First-principles data

According to DFT (r2SCAN), an O vacancy holding two H (charge +1; as two H on metals; the missing O was bonded to 2 In and 1 Ga; nearest metals Ga at 1.7 Å, In at 2.0 Å, In at 2.4 Å, Ga at 3.3 Å and Zn at 3.9 Å) in amorphous InGaZnO4 of low density (4.75 g/cm³) (remark: not checked against measurements; a learned potential made the glass; the structure isn't a minimum in HSE06; this form is never the stable one in HSE06) has an In, Ga and H hyperfine-induced ESR width (SD of the full spectrum about its centre) of 30.4 mT, an rms EPR linewidth ΔB_rms (whole pattern, In, Ga and H hyperfine structure, top-contributing nucleus left out) of 23.4 mT and a normalized participation ratio of the spin density (~170-atom cell) of 0.022.